First-principles data

Q: What does transition-state theory on r2SCAN+rVV10 give for MoCl5 adsorbed on a full inhibitor layer of butanethiol (bound by BuSH → C4H9S* + H*; 3.6 per nm²), less one molecule per cell, on clean CoSi2(111) whose top three atomic planes are Si, Co and Si, in that order (1.10 nm² cell, gas at 10 Pa) (remark: not checked against measurements; with estimated vibrations)?
A: The log10 of the equilibrium fractional coverage by the intact molecule, ignoring reactions (400 °C) is 0.0.

Task: estimate the transition-state theory on r2SCAN+rVV10 result for bis(acetylacetonato)dioxomolybdenum adsorbed on a full inhibitor layer of acetic acid (bound by AcOH → C2H3O2* + ½ H2; 7.4 per nm²) on W (110), bare (1.48 nm² cell, gas at 10 Pa) (remark: not checked against measurements; with estimated vibrations).
Answer: log10 of the equilibrium fractional coverage by the intact molecule, ignoring reactions (250 °C) -7.7

Task: estimate the transition-state theory on r2SCAN+rVV10 result for tetrakis(dimethylamido)hafnium adsorbed on Si0.5Ge0.5(100), with OH on each dimer's Si and H on its Ge, on alternate sides of the row (1.22 nm² cell, gas at 10 Pa) (remark: not checked against measurements; one random arrangement of the alloy).
Answer: log10 of the equilibrium fractional coverage by the intact molecule, ignoring reactions (250 °C) -9.8

Task: estimate the transition-state theory on optB88-vdW//r2SCAN+rVV10 result for Mo(CO)6 adsorbed on a full inhibitor layer of acetic acid (bound by AcOH → C2H3O2* + ½ H2; 5.6 per nm²), less one molecule per cell, on clean (100)-oriented TiN surface (1.78 nm² cell, gas at 10 Pa) (remark: not checked against measurements; with estimated vibrations).
Answer: log10 of the equilibrium fractional coverage by the intact molecule, ignoring reactions (250 °C) -5.6

Task: estimate the transition-state theory on rev-vdW-DF2//r2SCAN+rVV10 result for H2O adsorbed on a full inhibitor layer of acetic acid (bound by AcOH → C2H3O2* + ½ H2; 6.8 per nm²) on bare Co(0001) (1.47 nm² cell, gas at 10 Pa) (remark: r2SCAN+rVV10 missed its lab check on layers' densities and losses).
Answer: log10 of the equilibrium fractional coverage by the intact molecule, ignoring reactions (250 °C) -7.6

Task: estimate the transition-state theory on rev-vdW-DF2//r2SCAN+rVV10 result for bis(ethylcyclopentadienyl)ruthenium adsorbed on a full inhibitor layer of aniline (bound by aniline → C6H6N* + ½ H2; 3.9 per nm²), less one molecule per cell, on Mo(110) with a (2×1) overlayer of 0.5 ML O in threefold hollow sites (1.82 nm² cell, gas at 10 Pa) (remark: not checked against measurements; with estimated vibrations).
Answer: log10 of the equilibrium fractional coverage by the intact molecule, ignoring reactions (250 °C) -9.3

Task: estimate the transition-state theory on HSE06-D3(BJ)//r2SCAN+rVV10 result for HfCl4 adsorbed on a full inhibitor layer of phenylphosphonic acid (bound by PhPO3H2 + OH* → PC6H6O3* + H2O; 3.4 per nm²) on amorphous SiO2 surface bearing 4.1 OH groups per nm² (1.45 nm² cell, gas at 10 Pa) (remark: not checked against measurements; one patch of a glass that a learned potential made; the slab has a lower form; with estimated vibrations).
Answer: log10 of the equilibrium fractional coverage by the intact molecule, ignoring reactions (250 °C) 0.0

Task: estimate the transition-state theory on HSE06-D3(BJ)//r2SCAN+rVV10 result for MoCl5 adsorbed on a full inhibitor layer of aniline (bound by aniline + OH* → C6H6N* + H2O; 4.9 per nm²) on OH-terminated wurtzite ZnO(0001) with a bridging hydroxyl density of 5.6 nm⁻² (1.44 nm² cell, gas at 10 Pa) (remark: not checked against measurements; the adsorbed precursor is ionized, so this holds only at about one per cell; the polar slab has an unscreened field; with estimated vibrations).
Answer: log10 of the equilibrium fractional coverage by the intact molecule, ignoring reactions (400 °C) -6.3